DFT results

TaLi₃Te₄ (space group P-43m) | DFT-r2SCAN | net magnetic moment 0.00 μB/atom
MgSc3Zr2N6 (space group C2/m) | DFT-r2SCAN | contrast of the reflectance between polarisations at 633 nm 2 points